DFT results

Compound  Symmetry  measured  Method  Result
ordered Rb0.5Na0.5O  P63/mmc  -  r²SCAN  density 3.48 g/cm³; energy above competing phases 15 meV/atom; cohesive energy 3.02 eV/atom
Fe-Ir compound FeIr2  Immm  -  r²SCAN  density 17.97 g/cm³; energy above competing phases 97 meV/atom; cohesive energy 6.35 eV/atom; states at Fermi level 0.95 per eV per atom
titanium tungsten carbide TiWC2  R3m  -  r²SCAN  density 10.43 g/cm³; energy above competing phases 9 meV/atom; cohesive energy 7.57 eV/atom; states at Fermi level 0.09 per eV per atom
BeH(BH4)  P21  -  GGA-PBE  density 0.51 g/cm³; cohesive energy 3.11 eV/atom
Li3Cr5O8  Pm  -  r2SCAN+U  density 4.42 g/cm³; energy above competing phases 188 meV/atom
yttrium nickel boride YNi2B2  I4/mmm  -  DFT-LDA  density 7.00 g/cm³; states at Fermi level 0.85 per eV per atom
lithium cobalt germanide LiCo6Ge6  P6/mmm  density = 7.67 g/cm³  GGA-PBE  density 7.82 g/cm³; energy above competing phases -31 meV/atom; cohesive energy 4.42 eV/atom; states at Fermi level 0.60 per eV per atom
Fe2O2(OH)Cl·H2O  P21  -  GGA-PBE  density 2.48 g/cm³; energy above competing phases 36 meV/atom; cohesive energy 4.13 eV/atom
Hf3TeSe6  P21/m  -  r2SCAN+rVV10  density 7.42 g/cm³; energy above competing phases 48 meV/atom; cohesive energy 5.22 eV/atom
CaMgTe2  I-42d  -  r2SCAN+rVV10  density 3.48 g/cm³; cohesive energy 3.56 eV/atom
Mn3GeO6  R3  -  GGA-PBE  density 5.30 g/cm³; energy above competing phases 32 meV/atom; cohesive energy 4.99 eV/atom
Ta-V-Ga compound Ta2V3Ga  P63/mmc  -  r²SCAN  density 10.86 g/cm³; energy above competing phases 21 meV/atom; cohesive energy 5.66 eV/atom; states at Fermi level 1.12 per eV per atom
ScCrB2O6  R-3  -  r2SCAN+U  density 3.81 g/cm³; energy above competing phases 2 meV/atom
ordered Zr0.5Ti0.5Co2  R-3m  -  r²SCAN  density 7.84 g/cm³; energy above competing phases 63 meV/atom; cohesive energy 5.10 eV/atom; states at Fermi level 0.60 per eV per atom
La2NiTiO6  P21/c  -  GGA-PBE  density 6.45 g/cm³; energy above competing phases 53 meV/atom; cohesive energy 6.56 eV/atom
KNbN2  Fd-3m  -  GGA-PBE  density 3.03 g/cm³; cohesive energy 5.32 eV/atom